DFT results

Task: estimate the BEEF-vdW result for hexagonal NbB$_{2}$.
Answer: volume 9.3 Å³ per atom

Task: estimate the r2SCAN result for YNi$_{2}$SiGe in Pma2, no. 28 (superlattice with a 2 + 2 repeat).
Answer: formation energy -0.79 eV per atom